First-principles data

We ran B2GP-PLYP-D3(BJ)//ωB97X-D3(BJ) on the unimolecular decomposition of SiHFI(g) to SiHI(g) and F(g) (remark: not checked against measurements) and found that its dissociation energy at 0 K is 5.07 eV.
When the formation of Ir(CH3C(O)CC(CH3)O)(acac)2* + H* from Ir(acac)3* on Ir(211) (acac: acetylacetonate) is calculated with r²SCAN+rVV10//rev-vdW-DF2 (remark: the same calculation in rev-vdW-DF2 missed its lab check), the E_TS − E_IS, with the adsorbed reactant as initial state is 0.43 eV and the apparent activation energy relative to the gas-phase reactant is -3.56 eV.
When cleavage along a (0001) plane doped with Sn at Co sites in cobalt (Co) [P6_3/mmc, no. 194] (4.78 Sn per nm² or 1 per 4 primitive cells of the plane, neutral cell, cut between atomic planes 1.98 Å apart) is calculated with PBEsol, the maximum local magnetic moment at a rigid opening of 2.2 Å is 1.79 μB and the largest local moment μ_max in the unrelaxed, widely separated halves is 1.79 μB.
When gaseous Cu(N2)⁺ (singlet, cation of: (dinitrogen)copper) is calculated with ωB97X-D3(BJ), the harmonic normal-mode frequency no. 1 of 4 counted from the lowest is 215 cm^-1, the harmonic normal-mode frequency no. 2 of 4 counted from the lowest is 218 cm^-1, the harmonic normal-mode frequency no. 3 of 4 counted from the lowest is 292 cm^-1 and the harmonic normal-mode frequency no. 4 of 4 counted from the lowest is 2511 cm^-1.
We ran ωB97M-V/C-PCM//B3LYP-D4 on the breaking of the Si-N bond by HF2⁻(aq) in SiN_x modeled as the cluster Si(NH2)2F-NHSiH3 (4 further explicit waters, etchant at 1 mol/L, associative path) (remark: this method missed its lab check) and found that its relative Gibbs energy of intermediate 3 (adduct, 25 °C, separated reactants = 0) is -5.9 kJ mol⁻¹, its G(TS4) − G(separated reactants) for H transfer at 25 °C is 8.5 kJ mol⁻¹, its ΔG_IM4 relative to the sum of the isolated reactants (adduct, T = 25 °C) is 6.4 kJ mol⁻¹, its Gibbs energy of the hydrogen-transfer transition state TS5 referenced to infinitely separated reactants at 25 °C is 25.0 kJ mol⁻¹, its ΔG(INT5, adduct) at 25 °C relative to separated reactants is 16.5 kJ mol⁻¹ and its Gibbs free energy of TS6 (Si-N bond cleavage) relative to the separated reactants at 25 °C is 17.8 kJ mol⁻¹.
When interstitial Cu in amorphous Hf2Si2O5N2 (charge +2, Fermi level at mid-gap, mean over cells' lowest sites) is calculated with HSE06 on r²SCAN geometries (remark: not checked against measurements; a learned potential made the glass), the E_sol (ref. free Cu atom) is -1.31 eV.
We ran PBE0-D3(BJ)/SMD//B3LYP-D4 with no outer waters and a literature proton hydration energy on the aqueous half-reaction [VO(OH)3] + H2O + e⁻ ⇌ [VO(OH)3(H2O)]⁻ (remark: the same calculation in ωB97M-V/SMD missed its lab check; the method's mean absolute error on like measurements is 0.38 V) and found that its standard reduction potential vs. SHE is -0.14 V.
We ran PBE0-D3(BJ)//ωB97X-D3(BJ) on the gas-phase dissociation SnMe3(dmp) → SnMe2(dmp) + CH3 (dmp: 3-dimethylaminopropyl) (remark: not checked against measurements) and found that its dissociation energy at 0 K is 2.80 eV.
When an O atom (bonded to 2 In and 1 Zn; 2.88 Å from the defect) at interstitial H (charge -1; as a hydroxyl; nearest metals Ga at 2.4 Å, Zn at 2.5 Å, Ga at 2.8 Å, Ga at 2.9 Å and In at 3.0 Å) in In-Ga-Zn oxide (amorphous, 4:2:3 metal atomic ratio) is calculated with LAK on r²SCAN geometries (remark: such values missed their lab check; a learned potential made the glass; it may ionize in a larger cell; metals trap two of the electrons, and in HSE06 such forms are almost never as stable as charge +1; includes a lasting rearrangement of the glass), the C_Q (e²qQ/h) of ¹⁷O is 5.34 MHz.
When polar orthorhombic (Pca21) Hf0.5Zr0.5O2 ((101) film at +3% biaxial strain, one quasi-random Hf16Zr16O64 cell, single domain, axis 1 the long one and 3 along the polarization as counted from fluorite) is calculated with r²SCAN+rVV10, the elastic constant C33 without internal-strain relaxation is 424 GPa.
When an O atom (bonded to 1 In, 1 Ga and 2 Zn at 1.91 to 2.37 Å) in amorphous InGaZnO4 (cooled at 270 K/ps) (defect-free, quenched sample 4) is calculated with r2SCAN (remark: such values missed their lab check; a learned potential made the glass), the C_Q (e²qQ/h) of ¹⁷O is 5.37 MHz and the quadrupolar asymmetry is 0.72.
We ran harmonic transition-state theory on optB88-vdW//rev-vdW-DF2 on *CH3O → *HCHO + *H on NiSi2(111) (Si-terminated) (remark: the same calculation in rev-vdW-DF2 missed its lab check on barriers; the barrier may be too low, as DFT didn't follow the whole path) and found that its log10(k_f/s⁻¹) at 200 °C is -5.3, its log10(k_f/s⁻¹) at 300 °C is -2.2, its log10(k_f/s⁻¹) at 400 °C is 0.0 and its log₁₀(k_−1/s⁻¹), reverse step, per site with θ = 1 for each reacting adsorbate, T = 300 °C is 3.9.